Calculated properties

According to r²SCAN, CoGeMn [P3m1] has a percent change of axes for 1 percent of volume (a) of 0.21 and a percent change of axes for 1 percent of volume (c) of 0.57.
According to r²SCAN, AsCaPt [I41md] has a percent change of axes for 1 percent of volume (a) of 0.47 and a percent change of axes for 1 percent of volume (c) of 0.07.